DFT results

Formula, Symmetry, Case, measured, Method, Remark, Electron effective mass m* [m₀]
hexagonal Sr₂KAsI₂, P6̄m2, -, -, PBE, -, 0.21
ZrTi3O8, P-4m2, -3.6% biaxial strain in the (110) plane, -, rev-vdW-DF2, -, 0.62
trigonal WCs₄TeO₆, P3, strained +4.5% in shear between [11̄00] and [112̄0], -, PBE, doubtful, 3.28
InGaZnO4, R3m, -2% biaxial strain in the (0001) plane, unstrained InGaZnO4 (amorphous): electron mass = 0.34 m_e, PBEsol, -, 0.20
cubic TiBaO₃, -, -, "TiBaO3 (phase not stated): electron mass = 10 m_e (smallest effective mass, slightly oxygen-deficient)", GLLB-SC, -, 0.80
orthorhombic TiSiO₄, Cmmm, -, -, r2SCAN, -, 0.92
monoclinic ZrCl₄, P2/c, -, -, PBE+D3(BJ), doubtful, 3.17
tetragonal Pb₂ScSbO₆, P4/mmm, under uniaxial strain of -2% in the [110] direction, -, optB88-vdW, -, 0.31
MoSeTe, R3m, +4.5% shear strain between [1-100] and [0001], -, r2SCAN+D3(BJ)-ATM, doubtful, 0.62
TiSn3S8, R-3m, -, -, WC, -, 0.66
monoclinic Bi₂AuAgK₄, C2/m, ε_biax = -1% in the (100) plane, -, PBEsol, -, 0.39
trigonal GeTiO₄, P312, -, -, PBEsol, -, 1.82
monoclinic PtHfS₂Se₂, Pm, strained +2.25% in shear between [010] and [100], -, PBEsol, -, 0.49
ScIn3O6, R-3, -, -, PBE, -, 0.25
monoclinic SnK₂GeCl₆, Pm, ε_biax = -0.75% in the (100) plane, -, r2SCAN, -, 1.66
TiO2(B), C2/m, -, "TiO2 (anatase, I41/amd): electron mass = 1 m_e (smallest effective mass, slightly oxygen-deficient)", PBE, -, 2.01
orthorhombic ordered In₀.₇₅Al₀.₂₅N, Cmmm, -, -, LDA, -, 0.29
rhombohedral ZrIn₂CaO₆, R32, fixed PbIn₂ZrO₆ cell, -, mBJ, -, 1.18
tetragonal Hf₃CaBa₂O₉, P4/mmm, -, -, PBE, -, 0.48
NaK3S2, Fd-3m, -, -, PW91, -, 0.33
rhombohedral Zn₃HgMgS₅, R3m, -, -, LDA, -, 0.15
orthorhombic HgCd₂BeSe₄, Pmm2, -, -, GLLB-SC, -, 0.11
SnSiO4, Cmmm, -1% biaxial strain in the (001) plane, -, PBEsol, -, 0.28
rhombohedral NbLi₂SbO₆, R3, -, -, PW91, doubtful, 0.84
tetragonal SiTe₂, I4̄2d, -, -, PBEsol, doubtful, 0.37
tetragonal Ti₂ZrPb₃O₉, P4/mmm, -, -, r2SCAN, -, 0.79
orthorhombic Lu₃GeN₃O₂, Fmm2, -, -, PBEsol, doubtful, 0.60
rhombohedral GaIn₂AlO₆, R3, -, -, PBEsol, -, 0.24
tetragonal ordered CdS₀.₅Se₀.₅, P4̄m2, -, -, LDA, -, 0.06
InGaAl4N6, P3m1, +1.6% biaxial strain in the (11-20) plane, -, PBEsol, -, 0.28
8H-ZnS, -, ε_biax = -3% in the (0001) plane, unstrained ZnS (phase not stated): electron mass = 0.28 m_e (300 K), PBE, -, 0.18
cubic Sn₂CaSrO₆, Fm3̄m, -, -, rSCAN, -, 0.24